Computed values

Task: estimate the r2SCAN result for cleavage through a sheet of Zn on Cu sites in the (100) plane of Cu (Fm-3m) (3.92 Zn per nm² or 1 per 4 primitive cells of the plane, neutral cell, cut between atomic planes 1.79 Å apart) (remark: not checked against measurements).
Answer: relaxed work of separation W_sep (both surfaces combined) 3.30 J/m2

Q: What does BEEF-vdW on rev-vdW-DF2 geometries give for an ordered monolayer of the thiol C12H10S (R-SH → RS* + H*, R = biphenyl-4-yl, H* on a surface anion) on bare rutile TiO2(110) (3.49 molecules per nm², 2 per cell) (remark: this kind of calculation missed its lab check; sensitive to the slab's thickness; such changes were mostly too negative)?
A: The ΔWF upon coating (vacuum-level offset, band bending not included) is -0.74 eV.

Task: estimate the r2SCAN result for S diffusion along the coherent interface of Ir(111) with Ru(0001) (matched at 1:1 surface cells, rotated by 0°, Ru strained by 0.5% and 0.5%) (remark: this method missed its lab check; an idealized interface).
Answer: activation energy for migration of the S–vacancy pair on Ir sites along [-101] 1.91 eV, activation energy for migration of the S–vacancy pair on Ir sites along [1-21] 1.91 eV, diffusion barrier of the S interstitial or interstitialcy along [-101] 0.98 eV and diffusion barrier of the S interstitial or interstitialcy along [1-21] 0.98 eV

Task: estimate the r2SCAN on r2SCAN+rVV10 geometries result for a surface N atom (bonded to 2 H and Si, and to C of the adsorbate; donating an H bond to N; 0.5 Å below the adsorbate-free surface's top heavy atom) beside intact adsorbed hexafluoroacetylacetone (enol) on amorphous Si2N2O with surface densities of 1.7 NH2, 3.4 OH and 3.4 NH per nm² (at a coverage of 0.85/nm²) (remark: one small patch, and a learned potential made the glass; the surface is metastable, as it has a lower form; at best metastable, as a reacted form is lower).
Answer: initial-state Bader charge of N (no core hole) -1.38 e and q_Bader(N) with the core hole (hole charge included) -1.38 e

Q: What does rev-vdW-DF2 give for substitutional Ga replacing one N atom at a depth of 2.4 Å beneath the N-terminated ε-TaN(10-11) surface (remark: this method missed its lab check on pure metals)?
A: The E_subst(Ga_N), chemical potentials μ_Ga = μ(GaH3, gas) − 3/2 μ(H2) and μ_N = μ(NH3, gas) − 3/2 μ(H2) is 4.82 eV and the E_seg (vs. equivalent site 4.8 Å deep, negative when this site is preferred) is -0.86 eV.

Task: estimate the r2SCAN result for a Ga dangling bond (backed by three N) with Si in place of the Ga near the interface of SiO2 on GaN(1-100) (GaN side of interface 1, d = 0.6 Å) (remark: one site in one model; not checked against measurements).
Answer: passivation reaction energy (negative if exothermic) exchanging atoms with Si and α-Ga (Fermi level at mid-gap of GaN) -0.12 eV

Task: estimate the rev-vdW-DF2//r2SCAN+rVV10 result for the reaction Cl* + SiH3* → SiH3Cl (ligand's removal by a reducing agent's fragment; following SiH3Cl → SiH3* + Cl*; the grafted Si is bonded to three Co of the surface) on bare Co(0001) (0.84 nm² cell) (remark: not checked against measurements).
Answer: reaction energy with products at infinite separation 2.34 eV

Q: What does r2SCAN give for an O atom (bonded to 3 Ga; 3.65 Å from the defect) at an O vacancy (charge +2; the missing O was bonded to 1 In and 2 Ga; nearest metals Ga at 1.7 Å, Ga at 2.3 Å, In at 2.5 Å, Ga at 3.0 Å and Ga at 3.2 Å) in a-InGaO (In:Ga = 1:5) (remark: not checked against measurements; a learned potential made the glass; without the cell's charged background, about 0.2 eV higher per unit of positive charge; with the core hole its sign may differ)?
A: The initial-state contribution to the O 1s binding energy shift from the average over O atoms in the defect-free film is 0.44 eV and the initial-state chemical shift of the O 1s XPS binding energy from the same atom's defect-free value is -0.19 eV.

Q: What does PBEsol give for Pd migration by the interstitial mechanism in rhombohedral LaAlO3 (R-3c) (path: the lowest for long-range travel, charge +2) (remark: rough, as the host's stress is far from linear; depends on the cell's size; not checked against measurements)?
A: The ΔVm (> 0 if the migration barrier rises under compression) is 4.4 Å^3, the ∂Em/∂ε_biax in the (001) plane, tensile strain positive is -222 meV/%, the minimum strain derivative of the migration barrier over orientations, uniaxial stress along [100] (tensile strain positive) is -196 meV/% and the maximum strain derivative of the migration barrier over orientations, uniaxial stress along [100] (tensile strain positive) is 55 meV/%.

Task: estimate the r2SCAN result for a H_i-O_i pair in c-In2O3 (net magnetization 0 μB (q = +1), 1 μB (q = 0), metastable geometry for q = +1) (remark: one charge is never the lowest (negative U)).
Answer: mass-weighted displacement ΔQ between charge states +1 and 0 6.73 amu^½ Å and ΔR_max between charge states +1 and 0 1.07 Å

Q: What does HSE06 ΔSCF on r2SCAN geometries give for a Zn atom (with a share of the trapped electrons; neighbours O at 1.99, 2.02 and 2.13 Å; nearest metal Zn at 2.50 Å; 1.62 Å from the defect) at an O vacancy (charge 0; the missing O was bonded to 1 In and 2 Zn; nearest metals Zn at 1.6 Å, Zn at 1.6 Å, In at 2.1 Å, Zn at 2.8 Å and In at 3.0 Å) in amorphous In-Ga-Zn oxide (In:Ga:Zn = 1:1:2) (remark: not checked against measurements; a learned potential made the glass)?
A: The Zn 2p core-level shift (CLS) from the mean Zn binding energy in the pristine film is -0.21 eV.

Task: estimate the RPBE result for Zr diffusion along the Σ5 (210)[001] symmetric tilt grain boundary in fcc Rh (remark: the same calculation in r2SCAN missed its lab check).
Answer: ΔE_sub of Zr relative to the most stable Zr state there 0.00 eV, energy of the Zr–vacancy complex on Rh sites above the most stable Zr configuration there 0.19 eV and relative stability of the Zr interstitial/interstitialcy (energy above the lowest-energy Zr state there) 0.91 eV

Q: What does HSE06 on r2SCAN geometries give for a Ga atom (with a share of the trapped electrons; neighbours O at 1.87, 1.89 and 2.10 Å; nearest metal Ga at 2.55 Å; 1.47 Å from the defect) at an O vacancy (charge 0; the missing O was bonded to 2 Ga and 1 Zn; nearest metals Ga at 1.5 Å, Ga at 1.7 Å, Ga at 3.5 Å, Ga at 3.6 Å and Zn at 3.6 Å) in a-GaZnO (Ga:Zn = 1:1) (remark: such values missed their lab check; a learned potential made the glass; includes a lasting rearrangement of the glass; the sign means little, as η is near 1)?
A: The ⁷¹Ga quadrupole coupling C_Q (eQV_zz/h) is 34.4 MHz and the electric field gradient asymmetry parameter is 0.89.

Task: estimate the r2SCAN on HSE06 geometries result for F on O's site next to La on Al's site in α-Al2O3 (R-3c) (charge 0, spin 1/2, about C1 symmetry, nucleus: La with 9 O at 2.15 to 3.05 Å and 1 F at 2.22 Å, part of the defect, 3.09 Å from the atom with the most spin) (remark: this charge is never the stable one).
Answer: local spin population from Voronoi analysis 0.208 electrons

Q: What does r2SCAN give for an O atom (neighbours Ga at 1.93 Å (which has 5 O), In at 2.12 Å (6 O), In at 2.16 Å (6 O), In at 2.33 Å (5 O); 2.7 Å from the defect) at an O vacancy holding one H (charge +1; as H on metal; the missing O was bonded to 3 In and 1 Ga; nearest metals In at 2.1 Å, Ga at 2.2 Å, In at 2.2 Å, In at 2.5 Å and In at 3.4 Å) in a-InGaO (In:Ga = 3:1) (remark: not checked against measurements; a learned potential made the glass; without the cell's charged background, about 0.2 eV higher per unit of positive charge; with the core hole its sign may differ)?
A: The initial-state contribution to the O 1s binding energy shift from the average over O atoms in the defect-free film is 0.24 eV and the initial-state chemical shift of the O 1s XPS binding energy from the same atom's defect-free value is 0.45 eV.

Task: estimate the RPBE//rev-vdW-DF2 result for the reaction Ru(EtCp)(dmpd)* + O* → Ru(dmpd)* + cyclo[C(CH2CH3)CHCH(O)CHCH]* on Ru(10-11) (dmpd: 2,4-dimethylpentadienyl) (remark: this method puts whole depositions too far uphill).
Answer: energy of reaction with all species adsorbed separately -1.32 eV